Simulation summary

[vdW-DF-cx] TiRu6Al5 in I4/mmm, no. 139, neutral vacant ruthenium site (next to 6 Al and 2 Ti), 24-atom cell, chemical potentials of the pure elements (remark: doubtful: it includes the strain energy of another functional's geometry): ΔE_f = 1.68 eV
[rVV10] VW2TaS8 in P3m1, neutral S vacancy (site 2 of 8), 36-atom cell, from the pure elements: ΔE_f = 1.32 eV
[PET-OMAD-S (machine-learned potential)] Mg3Cd5S6Se2 in Cm, no. 8, neutral vacant magnesium site (next to 3 S and 1 Se), 32-atom cell, chemical potentials of the pure elements: ΔE_f = 5.19 eV
[rSCAN] Mg5P8 in C2/m, no. 12, neutral magnesium-on-phosphorus antisite defect (site 1 of 3), supercell of 26 atoms, under phosphorus-rich conditions (remark: doubtful: it includes the strain energy of another functional's geometry): ΔE_f = 4.51 eV